First-principles data

compound & space group & functional & remark & net magnetization [μB/atom] \\
\hline
V$_{4}$Mn$_{3}$Co & R-3m, no. 166 & DFT (r2SCAN) & - & 0.3 \\
La3Fe5O12 & Ia-3d & r2SCAN+U & - & 0.2 \\
Sc$_{8}$ThSi$_{2}$S$_{9}$ & C2/m, no. 12 & DFT (r2SCAN) & - & 0.0 \\
HgWSe$_{2}$ & P-6m2, no. 187 & r2SCAN+rVV10 & - & 0.0 \\
GdMg15PSe15 & I4mm & DFT (r2SCAN) & the magnetic order is undecided & 0.0 \\
Ag$_{4}$PbMg$_{2}$SnS$_{8}$ & P-4, no. 81 & r2SCAN+rVV10 & - & 0.0 \\
Fe$_{7}$Pd$_{3}$ & P4/mmm, no. 123 & DFT (r2SCAN) & - & 2.2 \\
Sr$_{2}$ZnHfO$_{5}$ & Ima2, no. 46 & DFT (r2SCAN) & - & 0.0 \\